Crystal; Space group; System; Functional; Result
(101̄0) La₃Rh₂NiSn₃ surface; P6̄2m, no. 189; film 12.9 angstroms in thickness; hybrid DFT (HSE06); N(E) within ~0.2 eV of E_F 0.385 states/eV per atom
(112̄0) Be₆NiZn surface; R3̄m, no. 166; film 7.3 angstroms in thickness; DFT (PBEsol); N(E) within ~0.2 eV of E_F 0.275 states/eV per atom
SrCaNiZn; R3m; -; DFT (r2SCAN); N(E) within ~0.2 eV of E_F 0.612 states/eV per atom
(100) Pt₄Ni₃Ga surface; I4/mmm, no. 139; film 5.8 angstroms in thickness; DFT (r2SCAN); "N(E) within ~0.2 eV of E_F 0.837 states/eV per atom; spin polarization near the Fermi level -54.55 %; largest atomic spin magnetic moment 1.099 μ_B"